## sapphire (Al$_2$O$_3$), vacancy–silicon defect pair ($\mathrm{V_{O}}$–$\mathrm{Si_{Al}}$), charge 0, spin 1/2, about C1 symmetry, nucleus: Al with 5 O at 1.85 to 2.00 Å, 3.48 Å from the atom with the most spin
r²SCAN on HSE06 geometries results
remark: this charge is never the stable one; the isotropic part lacks core polarization
²⁷Al isotropic hyperfine coupling constant: 264 MHz
²⁷Al anisotropic hyperfine constant b (A∥ = a + 2b): 15.7 MHz

## wurtzite AlN (P6$_3$mc), carbon interstitial, charge 0, spin 1, about Cs symmetry, nucleus: Al with 3 N at 1.86 to 1.87 Å and 1 C at 1.91 Å, 1.91 Å from the atom with the most spin, mean of 2 alike
DD-PBE0 on HSE06 geometries results
remark: the ground state is unsure; the isotropic part lacks core polarization
²⁷Al isotropic hyperfine coupling constant: 77.8 MHz
²⁷Al anisotropic hyperfine constant b (A∥ = a + 2b): 8.10 MHz